DFT results

Within RPBE at r2SCAN's lattice, the gallium-silicon pair (Ga_Al–Si_Al) in theta-Al₂O₃ (charge +1, C1 symmetry) is found to have a mean Si–O distance (defect Si to 4 O neighbours) of 1.653 Å.